## Ag2WSe4, vanadium incorporated on the W sublattice in a sheet, substitution level 1/4
N12-SX results
remark: doubtful
total magnetization of the cell: 1 Bohr magnetons

## Bi2Sb2S3Te3, Cd incorporated on the Bi sublattice in a sheet, substitution level 1/4
r2SCAN+rVV10 results
remark: doubtful
total magnetization of the cell: 1 Bohr magnetons

## Na2PbMnCl6 in R3, rhombohedral, neutral vacancy on the Na sublattice (site 1 of 2), 30-atom simulation cell
DFT-r2SCAN results
total magnetization of the cell: 14 Bohr magnetons
maximum site-projected spin moment: 4.566 Bohr magnetons

## FePS in P21/c, monoclinic, Si incorporated on the P sublattice, 25% Si-doped
OFR2 results
remark: doubtful: the moment doesn't fit the electron count, so bands are partly filled on this k-mesh
total magnetization of the cell: 0.875 Bohr magnetons
maximum site-projected spin moment: 0.676 Bohr magnetons

## HgMnF6 in R-3, rhombohedral, neutral vacancy on the Hg sublattice, 32-atom simulation cell
r2SCAN+rVV10 results
total magnetization of the cell: 10 Bohr magnetons
maximum site-projected spin moment: 2.557 Bohr magnetons

## LaCuS2 in P21/c, monoclinic, As incorporated on the S sublattice (3-fold site), substitution level 1/16
DFT-r2SCAN results
total magnetization of the cell: 0.991 Bohr magnetons
maximum site-projected spin moment: 0.213 Bohr magnetons

## Ba2TiO4 in P21/c, Ga substituting for Ti, 1 in 4
TM results
total magnetization of the cell: 1 Bohr magnetons
maximum site-projected spin moment: 0.540 Bohr magnetons

## caesium diuranate in C2/m, monoclinic, neutral vacancy on the U sublattice, 33-atom simulation cell
TASK results
remark: doubtful
total magnetization of the cell: 0.003 Bohr magnetons

## In3Al2N5 in R-3m, rhombohedral, neutral vacancy on the In sublattice (site 1 of 2), 40-atom simulation cell
DFT-HSE06 results
remark: doubtful
total magnetization of the cell: 0.500 Bohr magnetons
maximum site-projected spin moment: 0.318 Bohr magnetons

## distrontium stannate in Cmce, orthorhombic, Cu incorporated on the Sn sublattice, substitution level 1/4
vdW-DF-C09 results
total magnetization of the cell: 1 Bohr magnetons
maximum site-projected spin moment: 0.383 Bohr magnetons

## CdZn4O5 in I-4, tetragonal, N incorporated on the O sublattice (next to 1 Cd and 3 Zn), substitution level 1/15
r2SCAN+D4 results
total magnetization of the cell: 1 Bohr magnetons
maximum site-projected spin moment: 0.574 Bohr magnetons

## RbSO2H in C2/m, monoclinic, Ba incorporated on the Rb sublattice (5-fold site), substitution level 1/8
DFT-r2SCAN results
total magnetization of the cell: 1 Bohr magnetons
maximum site-projected spin moment: 0.320 Bohr magnetons

## HfNb3O6 in R-3, rhombohedral, La incorporated on the Hf sublattice, substitution level 1/4
DFT-PBEsol results
remark: doubtful
total magnetization of the cell: 0.453 Bohr magnetons
maximum site-projected spin moment: 0.026 Bohr magnetons

## silicon(IV) oxide in Cmc21, orthorhombic, N incorporated on the O sublattice (site 2 of 5), substitution level 1/16
DFT-PBEsol results
total magnetization of the cell: 1 Bohr magnetons
maximum site-projected spin moment: 0.559 Bohr magnetons

## Na3Sr3La3O2F16 in P1, triclinic, pair arrangement: intermediate
vdW-DF-cx results
total magnetization of the cell: 2 Bohr magnetons
maximum site-projected spin moment: 0.863 Bohr magnetons

## Ga7P3As4 in R3m, neutral Ga vacancy (site 5 of 7), 42-atom cell
DFT-r2SCAN results
remark: doubtful: the moment doesn't fit the electron count, so bands are partly filled on this k-mesh
total magnetization of the cell: 1.875 Bohr magnetons
maximum site-projected spin moment: 0.370 Bohr magnetons